{"compound": "[Ge(C2H4NO2)2(OH)3]⁻ in aqueous solution", "system": "octahedral, singlet, ligand bound by 2 amine N and 1 carboxyl O; ligand, in any protonation state: glycinate", "method": "B3LYP-D4/C-PCM with no outer waters", "germanium–carboxyl oxygen bond length [angstrom]": 1.989, "shortest bond length from Ge to the ligand's amine N [angstrom]": 2.067, "longest Ge–amine N bond length [angstrom]": 2.106, "shortest Ge–O(hydroxide) distance [angstrom]": 1.850, "longest Ge–OH bond [angstrom]": 1.865}